r²SCAN predicts that rhombohedral Sr5Al9 (space group R-3m) has a formation energy from the elements of -0.30 eV atom⁻¹.
r2SCAN+U gives rhombohedral Cs2MgMnF6 (space group R3m) a formation energy from the elements of -3.27 eV atom⁻¹.
r2SCAN+U gives tetragonal Cs3FeF5 (space group P4/mmm) a formation energy from the elements of -2.83 eV atom⁻¹.
r2SCAN+U gives AgPdCrF6 (space group P42nm) a formation energy from the elements of -2.05 eV atom⁻¹.
r2SCAN+rVV10 gives Cs3Au3P2 (space group R-3m) a formation energy from the elements of -0.60 eV atom⁻¹.
r2SCAN+rVV10 gives rhombohedral Cu3Zn(OH)6Cl2 (space group R-3m) a formation energy from the elements of -1.06 eV atom⁻¹.
GGA-PBE gives cubic Sr2HfZrO6 (space group Fm-3m) a formation energy from the elements of -3.27 eV atom⁻¹.
r²SCAN gives orthorhombic Ca4LaSbTe4 (space group Cmcm) a formation energy from the elements of -1.81 eV atom⁻¹.
r²SCAN gives tetragonal CrIr3ZnGa (space group P4/nmm) a formation energy from the elements of -0.33 eV atom⁻¹.
GGA-PBE gives rhombohedral CrV2N3 (space group R-3m) a formation energy from the elements of -0.91 eV atom⁻¹.
GGA-PBE gives cubic Na2LiAlF6 (space group Fm-3m) a formation energy from the elements of -3.13 eV atom⁻¹.
r2SCAN+U+rVV10 predicts that rhombohedral Cs3MgMn2Cl9 (space group R3m) has a formation energy from the elements of -2.08 eV atom⁻¹.
GGA-PBE gives Sr3WN4 (space group P-421c) a formation energy from the elements of -0.84 eV atom⁻¹.
r²SCAN gives tetragonal Li2LuYO4 (space group I-4m2) a formation energy from the elements of -3.16 eV atom⁻¹.
GGA-PBE gives cubic CsAuHg (space group F-43m) a formation energy from the elements of -0.09 eV atom⁻¹.
r2SCAN+rVV10 predicts that orthorhombic Hg3Au2S4 (space group I222) (NM calculation) has a formation energy from the elements of -0.15 eV atom⁻¹.
r²SCAN gives tetragonal FeCuAl2 (space group I4/mmm) a formation energy from the elements of -0.20 eV atom⁻¹.
r²SCAN gives tetragonal Sr3Pd2O7 (space group I4/mmm) a formation energy from the elements of -1.80 eV atom⁻¹.
r2SCAN+rVV10 predicts that orthorhombic RaHgSe2 (space group Pmc21) has a formation energy from the elements of -1.30 eV atom⁻¹.
r2SCAN+U+rVV10 predicts that monoclinic FeCrBr4 (space group P21/c) has a formation energy from the elements of -0.89 eV atom⁻¹.
r²SCAN predicts that orthorhombic LiH2PO4 (space group Fdd2) has a formation energy from the elements of -1.89 eV atom⁻¹. Experiment gives LiH2PO4 (Pna21) a formation enthalpy of -1586.6 kJ/mol (298 K).
r²SCAN gives Fe8Al (space group R-3) a formation energy from the elements of -0.09 eV atom⁻¹.
r²SCAN predicts that hexagonal BaBeSiO4 (space group P63) has a formation energy from the elements of -3.19 eV atom⁻¹.
HSE gives orthorhombic InOF (space group Fddd) a formation energy from the elements of -2.10 eV atom⁻¹.
r²SCAN predicts that orthorhombic La13Tc2Ag4 (space group Immm) (NM calculation) has a formation energy from the elements of -0.09 eV atom⁻¹.
r²SCAN gives orthorhombic Li14MgO8 (space group Imm2) a formation energy from the elements of -2.02 eV atom⁻¹.
r²SCAN predicts that cubic ThOsSe (space group F-43m) has a formation energy from the elements of -0.37 eV atom⁻¹.
r²SCAN gives monoclinic Na2CoFeO4 (space group P2/m) a formation energy from the elements of -1.64 eV atom⁻¹.
r2SCAN+rVV10 predicts that orthorhombic Li4TiS4 (space group Fmm2) (NM calculation) has a formation energy from the elements of -1.48 eV atom⁻¹.
GGA-PBE predicts that rock-salt TiC (space group Fm-3m) has a formation energy from the elements of -0.83 eV atom⁻¹. When it is measured, the formation enthalpy is -43.85 kcal/mol (cubic).
r²SCAN predicts that tetragonal ThNiC (space group P42/mmc) has a formation energy from the elements of -0.39 eV atom⁻¹.
r²SCAN gives monoclinic NaRuAs (space group P21/c) a formation energy from the elements of -0.22 eV atom⁻¹.